Simulation summary

Q: What does DFT (r2SCAN) give for LaNiCuGa$_{5}$ intermetallic (space group Imm2)?
A: The interband ε2 (3 eV) is 17 and the interband ε2 (5 eV) is 8.1.

Q: What does DFT (r2SCAN) give for SrLa$_{2}$ intermetallic (space group P$\bar{3}$m1)?
A: The interband ε2 (3 eV) is 6.5 and the interband ε2 (5 eV) is 1.8.

Task: estimate the DFT (r2SCAN) result for CaIrZn$_{2}$ intermetallic (space group Cmcm).
Answer: interband ε2 (3 eV) 8.6 and interband ε2 (5 eV) 3.7

Task: estimate the DFT (r2SCAN) result for chromium germanide (Cr$_{3}$Ge) (space group Pm$\bar{3}$n).
Answer: interband ε2 (0.5 eV) 62, interband ε2 (0.75 eV) 32, interband ε2 (1 eV) 30, interband ε2 (1.25 eV) 29, interband ε2 (1.5 eV) 31 and interband ε2 (2 eV) 25

Task: estimate the DFT (r2SCAN) result for Nb$_{5}$Mo$_{4}$Zn intermetallic (space group P4/mmm).
Answer: interband ε2 (3 eV) 21 and interband ε2 (5 eV) 18

Task: estimate the DFT (r2SCAN) result for ScPtAu$_{2}$ intermetallic (space group I4/mmm).
Answer: interband ε2 (3 eV) 23 and interband ε2 (5 eV) 9.2

Q: What does DFT (r2SCAN) give for ZrTaRu$_{2}$ intermetallic (space group Fm$\bar{3}$m)?
A: The interband ε2 (0.5 eV) is 71, the interband ε2 (0.75 eV) is 32, the interband ε2 (1 eV) is 18, the interband ε2 (1.25 eV) is 17, the interband ε2 (1.5 eV) is 16 and the interband ε2 (2 eV) is 19.

Q: What does DFT (r2SCAN) give for Ni$_{3}$Zn$_{2}$Ga intermetallic (space group P$\bar{3}$m1)?
A: The interband ε2 (0.5 eV) is 25, the interband ε2 (0.75 eV) is 9.8, the interband ε2 (1 eV) is 9.6, the interband ε2 (1.25 eV) is 12, the interband ε2 (1.5 eV) is 14 and the interband ε2 (2 eV) is 11.